## Ba₂SrSiO (P4/mmm, #123)
r2SCAN+rVV10 results
permittivity at 633 nm (ε1): 5.7
permittivity at 633 nm (ε2): 10

## Ba2AgAu2 (P4/mbm)
DFT-r2SCAN results
permittivity at 633 nm (ε1): -5.7
permittivity at 633 nm (ε2): 13

## Ca₂Cu₂Ga (C2/c, #15)
DFT-r2SCAN results
permittivity at 633 nm (ε1): -10
permittivity at 633 nm (ε2): 13

## TaFeIr₂ (P4/mmm, #123)
DFT-r2SCAN results
permittivity at 633 nm (ε1): 13
permittivity at 633 nm (ε2): 25

## Ca₂Zn₃Ga₅ (P4̄m2, #115)
DFT-r2SCAN results
permittivity at 633 nm (ε1): -2.1
permittivity at 633 nm (ε2): 35

## Mg4NiBi2 (I4/mcm)
DFT-r2SCAN results
permittivity at 633 nm (ε1): -12
permittivity at 633 nm (ε2): 20

## NiPd₃Cu₄ (P4/mmm, #123)
DFT-r2SCAN results
permittivity at 633 nm (ε1): -10
permittivity at 633 nm (ε2): 19

## LaRuAsN (P4/nmm, #129)
DFT-r2SCAN results
permittivity at 633 nm (ε1): 12
permittivity at 633 nm (ε2): 7.6

## SrYAu2 (P4/mmm)
DFT-r2SCAN results
permittivity at 633 nm (ε1): -4.3
permittivity at 633 nm (ε2): 5.9

## Sc₄C₂BiP (P6̄m2, #187)
DFT-r2SCAN results
permittivity at 633 nm (ε1): 8.0
permittivity at 633 nm (ε2): 12

## Ba2InO (Cmcm)
r2SCAN+rVV10 results
permittivity at 633 nm (ε1): 1.9
permittivity at 633 nm (ε2): 16

## Hf₃N₂ (R3m, #160)
DFT-r2SCAN results
permittivity at 633 nm (ε1): -0.99
permittivity at 633 nm (ε2): 15

## Zr₄AuInN₂ (P6̄m2, #187)
DFT-r2SCAN results
permittivity at 633 nm (ε1): -3.5
permittivity at 633 nm (ε2): 19

## Zr2CuSb (P21/m)
DFT-r2SCAN results
permittivity at 633 nm (ε1): 6.9
permittivity at 633 nm (ε2): 16

## CoNi₂Sn₄ (C2/m, #12)
DFT-r2SCAN results
permittivity at 633 nm (ε1): 1.8
permittivity at 633 nm (ε2): 21

## UIr₃B₂ (P6/mmm, #191)
DFT-r2SCAN results
permittivity at 633 nm (ε1): 4.5
permittivity at 633 nm (ε2): 24

## HfZrNb₁₄ (Cmmm, #65)
DFT-r2SCAN results
permittivity at 633 nm (ε1): -5.7
permittivity at 633 nm (ε2): 15

## MgAg₂In (P6₃/mmc, #194)
DFT-r2SCAN results
permittivity at 633 nm (ε1): 4.1
permittivity at 633 nm (ε2): 31

## Cu2Au6Al (Fmmm)
DFT-r2SCAN results
permittivity at 633 nm (ε1): -13
permittivity at 633 nm (ε2): 5.4

## La₃Ag₉Al₂ (Immm, #71)
DFT-r2SCAN results
permittivity at 633 nm (ε1): -11
permittivity at 633 nm (ε2): 16

## Ba₅Au₄In (P4/mmm, #123)
DFT-r2SCAN results
permittivity at 633 nm (ε1): -3.4
permittivity at 633 nm (ε2): 7.6

## V₄AuGaC₂ (P6̄m2, #187)
DFT-r2SCAN results
permittivity at 633 nm (ε1): 0.17
permittivity at 633 nm (ε2): 27

## RhSnS₄ (C2/m, #12)
r2SCAN+rVV10 results
permittivity at 633 nm (ε1): 8.7
permittivity at 633 nm (ε2): 1.6

## NbCrCo (Imma, #74)
DFT-r2SCAN results
permittivity at 633 nm (ε1): 3.3
permittivity at 633 nm (ε2): 36